First-principles data

Within rev-vdW-DF2, solid Mn(C7H11)(PMe3)(CO)2 (C7H11 has SMILES C=C(C)[CH-]C(=C)C) (molecular crystal in the Pnma structure, primitive cell containing 4 formula units) (remark: this method missed its lab check on differences between like compounds; probably too high, as the crystal has no thermal expansion or disorder; a very soft mode may overstate the entropy and pressure) is found to have an entropy of sublimation at 298 K and 1 bar of 229 J/(mol K). Within rev-vdW-DF2, solid Cr(C8H10O2)(CO)3 (C8H10O2 has SMILES COc1cccc(OC)c1) (molecular crystal in the Pnma structure, primitive cell containing 8 formula units) (remark: this method missed its lab check on differences between like compounds; probably too high, as the crystal has no thermal expansion or disorder; the volume may be wrong, to judge by measurements) is found to have an entropy of sublimation at 298 K and 1 bar of 227 J/(mol K). Within rev-vdW-DF2, solid C10H20ClN2Sb (SMILES CC(C)(C)[N]1C=C[N](C(C)(C)C)[Sb]1[Cl]) (molecular solid, Pbca (No. 61), 8 formula units per unit cell) (remark: this method missed its lab check on differences between like compounds; probably too high, as the crystal has no thermal expansion or disorder; the crystal's bond lengths may be wrong, to judge by measurements) is found to have an entropy of sublimation at 298 K and 1 bar of 213 J/(mol K). solid V(C5H5)2F (molecular crystal, space group P2/c, 4 formula units per primitive cell) was studied in rev-vdW-DF2 (remark: this method missed its lab check on differences between like compounds; probably too high, as the crystal has no thermal expansion or disorder), where its entropy of sublimation at 298 K and 1 bar equals 204 J/(mol K).